Simulation summary

compound & symmetry & case & method & remark & result \\
\hline
La,Ce-codoped polar orthorhombic (Pca2_1) Hf$_{0.5}$Zr$_{0.5}$O$_2$ with La on 6.25% and Ce on 3.12% of the cation sites and compensating vacancies on 1.56% of the O sites & - & stress-free, single Zr$_{15}$Hf$_{14}$La$_2$CeO$_{63}$ special quasirandom structure, collective polarization reversal through the nonpolar tetragonal intermediate & r2SCAN+rVV10 & this method missed its lab check; the tetragonal structure is distorted; real films switch at far lower fields & intrinsic coercive field from max. dE/dP along the path, forward switching 15.6 MV/cm; theoretical intrinsic coercivity from the steepest slope of the polarization-reversal path, backward 9.6 MV/cm \\
displacement of 3 H$_2$O from aqueous [Ga(H$_2$O)$_6$]³⁺ by one C$_5$H$_7$NO$_4$²⁻ ion to form [Ga(C$_5$H$_7$NO$_4$)(H$_2$O)$_3$]⁺ & - & ligand, in any protonation state: L-glutamate & ωB97M-V/C-PCM//B3LYP-D4 with no outer waters & the same calculation in ωB97M-V/SMD missed its lab check & common logarithm of the equilibrium binding constant at 25 °C 46.3 \\
zinc-blende AlP & F$\bar{4}$3m & substitutional Rh impurity at the Al site (Rh$_{Al}$) & HSE06 & less sure for a partly filled d or f shell & (+/0) charge transition level above the VBM 0.73 eV; (+/0) charge transition level below the CBM 1.56 eV; (0/−) charge transition level above the VBM 1.54 eV; (0/−) charge transition level below the CBM 0.74 eV \\
orthorhombic Ir1 Si1 & Pnma & substitutional Au impurity at the Ir site (Au$_{Ir}$) & RPBE on r2SCAN geometries & not checked against measurements & defect formation energy of dissolved Au, chemical potentials fixed by bulk Au and bulk Ir 1.03 eV \\
hydroxylated α-Al$_2$O$_3$(0001) termination with 15.3 μ-OH/nm² & - & O atom (in C2CoO2; bonded to C; one of 2 alike) of the adsorbed product of the step O-H* + CoCp(CO)2 → O-Co(CO)2* + CpH, adsorbed at a surface density of 0.73 × 10¹⁴ per cm² & r2SCAN ΔSCF on r2SCAN+rVV10 geometries & its lab check passed, but had no case like this; the product may have lower forms; less sure, as electrons probably drifted into a level that the hole pulls down & O 1s binding energy (referenced to the vacuum level of the adsorbate-free surface, calibrated to one measured line) 537.76 eV; oxygen 1s core-electron binding energy shift (ΔCEBE) from the same level in the substrate 3.52 eV; ΔBE_final(O 1s) vs. substrate peak 0.15 eV \\
c-BN & - & In$_{i}$ diffusion, path: the lowest for long-range travel, charge +1 & PBEsol & not checked against measurements & migration energy ΔE$_m$ 5.99 eV; volume of migration, defined as +∂E$_m$/∂p 0.6 Å3; dE_m/dε for in-plane biaxial strain, (001) plane (ε > 0 in tension, min. over orientations) -52 meV/%; strain derivative of the migration barrier for biaxial strain in the (001) plane (tensile positive), maximum over orientations 32 meV/%; smallest signed change in migration barrier per unit tensile strain over all orientations, uniaxial stress along [110] -183 meV/%; max. dE_m/dε over orientations (uniaxial stress ∥ [110], tensile ε > 0) 215 meV/% \\
monoclinic (P21/c) Hf0.5Zr0.5O2 with Ba on 6.25% of the cation sites and compensating vacancies on 3.12% of the O sites & - & clamped to the polar phase's (001) plane at 0% biaxial strain, in its own lowest orientation, one quasi-random Hf15Zr15Ba2O62 cell & r2SCAN+rVV10 & not checked against measurements & direction-averaged clamped-strain static permittivity 19.0; out-of-plane static permittivity at fixed strain, long axis along the film normal and twofold axis in plane 16.5; direction-averaged optical permittivity 4.72; lowest eigenvalue of the clamped static dielectric tensor 15.8; intermediate principal static κ at fixed strain 20.4; largest principal static relative permittivity ε^S 20.8 \\
added Rh atom in a-Ta$_3$N$_5$ & - & charge state +2, E$_F$ at midgap, averaged over the lowest-energy site of each cell & r2SCAN+rVV10 on r2SCAN geometries & not checked against measurements; a learned potential made the glass & dissolution energy relative to bulk Rh -0.40 eV; solution energy relative to a free Rh atom -6.19 eV \\
β-SiC & - & complex of a substitutional B impurity at the Si site and a substitutional O impurity at the C site (B$_{Si}$–O$_{C}$), 3C polytype, charge +1, C3v symmetry, local vibrational mode: the only one, mostly of atoms other than the defect's B and O, 2-fold degenerate, in a phonon gap & HSE06 at r2SCAN's lattice & its lab check passed, but had no case like this & harmonic wavenumber ν̃ 706 cm⁻¹ \\
rutile SnO$_2$ & - & substitutional Ag impurity at the Sn site (Ag$_{Sn}$), total spin moment of 0 μB in the +1 charge state and 1 μB in the 0 charge state & HISS & - & ΔQ (+1/0) 1.61 amu^½ Å; maximum atomic displacement between charge states +1 and 0 0.17 angstrom \\
clean Cu$_2$O(111) surface & - & etch step *Cu + *OH + HCl(g) → *Cu-Cl + H2O(g) (HCl turning OH into H2O; once the site has reacted with 1 HCl), 1.24 nm² supercell & r2SCAN+rVV10 & not checked against measurements; a barrierless path may exist; a higher saddle may lie on the way; other bonds change too; the saddle covers only a later part of the step; the saddle covers only part of the step; the surface is metastable, as it has a lower form & activation energy of the reverse reaction starting from the adsorbed products 0.97 eV \\
c-Si & - & complex of Te at a substitutional site and a C interstitial defect (Te$_{Si}$–C$_{i}$), total spin moment of 0 μB in the +2 charge state and 1 μB in the +1 charge state & HSE06 & such values missed their lab check & lattice relaxation energy in charge state +2, starting from the relaxed structure of charge state +1 0.69 eV; Huang-Rhys parameter for charge state +2, from the relaxed geometry of charge state +1 22; effective phonon energy ħΩ in charge state +2, along the +2/+1 configuration coordinate 31 meV; lattice relaxation energy in charge state +1, starting from the relaxed structure of charge state +2 0.31 eV; Huang-Rhys parameter for charge state +1, from the relaxed geometry of charge state +2 11; effective phonon energy ħΩ in charge state +1, along the +2/+1 configuration coordinate 28 meV \\
Ge dangling bond backed by two Si and one Ge near the interface of SiO$_2$ on relaxed Si$_{0.75}$Ge$_{0.25}$(001) & - & 0.9 Å into the Si0.75Ge0.25 from interface 1, total charge 0, reaction: Ge• + HF → Ge-F + H & HISS & one path at one site in one model; the released atom ends up bonded, not free; not checked against measurements & ΔE‡ (forward) 1.56 eV \\
In$_2$O$_3$ in the amorphous state & - & In atom (bonded to 5 O; to 6 O without the defect; 2.95 Å from the defect) at interstitial H (charge -1; as a hydroxyl; nearest metals In at 2.5 Å, In at 2.6 Å, In at 2.7 Å, In at 2.9 Å and In at 3.0 Å) & r2SCAN & such values missed their lab check, which had only other elements; a learned potential made the glass; it may ionize in a larger cell; metals trap two of the electrons, and in HSE06 such forms are almost never as stable as charge +1 & ¹¹⁵In C_Q 125 MHz; quadrupolar asymmetry parameter η$_Q$ 0.62 \\
amorphous Ga-Zn-O with Ga:Zn = 2:1 & - & O atom (bonded to 1 Ga and 2 Zn; 1.95 Å from the defect) at interstitial H (charge +1; as a hydroxyl; nearest metals Zn at 2.4 Å, Zn at 2.5 Å, Ga at 2.6 Å, Zn at 2.7 Å and Ga at 3.0 Å) & LAK on r2SCAN geometries & such values missed their lab check; a learned potential made the glass; includes a lasting rearrangement of the glass & nuclear quadrupole coupling constant C_Q of ¹⁷O 3.49 MHz \\
substitutional fluorine impurity (F_O) in amorphous In-Ga-Zn-O of composition In:Ga:Zn = 2:3:1 & - & at an O site with original Ga–O bonds of 1.94 and 2.06 Å and In–O bonds of 2.23 and 2.37 Å & DD-PBE0 & a learned potential made the glass; not checked against measurements; one site in one model & Fermi level, counted upwards from the conduction band minimum, at which the ion takes two electrons and parts into a neutral O vacancy and a distant ion (charge +1) 0.44 eV \\
amorphous In-Ga-Zn-O (In:Ga:Zn = 3:1:1) & - & Zn atom (bonded to 4 O at 1.82 to 2.00 Å), pristine structure from quench run 6 & LAK on r2SCAN geometries & such values missed their lab check; a learned potential made the glass & QCC C_Q for Zn-67 -26.2 MHz \\
pre-reaction complex of the gas-phase ligand exchange SnH$_3$(CH$_3$) + BH$_3$ → SnH$_4$ + BH$_2$CH$_3$ & - & spin singlet & PW6B95-D3(BJ)//ωB97X-D3(BJ) & not checked against measurements & H − H(separated reactants) at 298 K -70.7 kJ/mol \\
aminated m-HfO$_2$(001) surface with bridging NH$_2$ and bridging OH coverages of 3.8 and 3.8 nm⁻², respectively & - & O atom (bonded to N of the surface) of reacted O3 (split into HO2 (with H from the slab, on Hf) and H2NO (with NH2 from the slab, with no bond to the surface)), adsorbed at a surface density of 0.95 × 10¹⁴ per cm² & HSE06 ΔSCF on r2SCAN+rVV10 geometries & not checked against measurements; the surface is metastable, as it has a lower form; other products may be lower; less sure, as electrons probably drifted into a level that the hole pulls down & O 1s core-level shift with respect to O bound to another O in gaseous O$_3$ -4.36 eV \\
the reaction Ru(acac)2(CO)2* → Ru(acac)(CO)2* + acac* on Al-terminated RuAl(100) precovered with 14.9 Al per nm² & - & 1.61 nm² cell, acac: acetylacetonate & optB88-vdW//rev-vdW-DF2 & the same calculation in rev-vdW-DF2 missed its lab check on clean surfaces' barriers; the layer is metastable; the clean surface was searched harder than the layer; DFT didn't follow the whole path; it binds differently on the clean surface & coverage-induced shift of the transition-state energy from its clean-surface value, both relative to the gas phase 2.43 eV \\
interface-adjacent H interstitial at the coherent Al$_{0.5}$Ga$_{0.5}$N/GaN(0001) heterointerface & - & 2.6 Å into the Al0.5Ga0.5N from interface 2, the N face, (000-1), of GaN against Al0.5Ga0.5N, bonded to 1 Ga + 1 N at charge +1, bonded to 1 Al + 2 Ga at charge -1 & r2SCAN & one site in one model; one charge is only metastable; the same calculation in HSE06 missed its lab check & ε(+1/0) − E$_{VBM}$, GaN 2.90 eV \\
hexagonal Al1 N1 Ti2 & P6$_3$/mmc & bound Cl–vacancy pair, with the vacancy on the Ti site,, 3-fold Ti-coordinated Cl, one Al transferred from the Al to the Ti sublattice, relative to the defect-free host, chemical potentials from gaseous Cl$_2$ and pure Ti & PBEsol on rescaled r2SCAN geometries & not checked against measurements & solution energy without ZPE correction 2.77 eV; zero-point-corrected dissolution energy (zero-point term from r²SCAN) 2.80 eV \\
methylated silica glass (SiCOH) with three Si atoms per methyl group (simulation cell Si$_{30}$C$_{10}$O$_{55}$H$_{30}$) & - & reaction Si-CH3 + H2S → Si-SH + CH4 of one molecule with one Si-CH3 bond, at a typical Si–C linkage of 1.84 Å, target Si bonded to 3 O and 1 C, leaving C to 3 H and 1 Si, with Si–C–X angles of 110°, 111° and 111° & PBE0-D3(BJ) on r2SCAN+rVV10 geometries & not checked against measurements; the glass is a bond-switching model & reactant complex energy with respect to the isolated molecule and the empty glass -0.38 eV \\
nitrogen vacancy near the HfO$_2$/GaN(0001) interface & - & 1.5 Å into the GaN from interface 1 (Ga-face (0001) GaN against HfO$_2$), site bonded to 4 Ga & HSE06 & one site in one model; a metastable level; the defect moves or rebonds away from this site; includes a wider rearrangement of the stack; this method missed its lab check & ε(+2/+1) − E$_{VBM}$, GaN 1.46 eV; energy from the +2/+1 defect transition level up to the GaN CBM 1.75 eV; (+2/+1) charge transition level above the a-HfO$_2$ VBM 2.53 eV; depth of the (+2/+1) defect level below the conduction band edge of amorphous HfO$_2$ 3.03 eV \\